First-principles data

* Cd2SSe (P3m1, no. 156), (11-20) surface, film thickness 6.4 Å: HSE06+D3(BJ) calculated direct gap Eg,dir 2.770 eV